First-principles data

SnHfS3 in P2_1/m was studied in r2SCAN+rVV10, where its formation energy equals -1.26 eV per atom.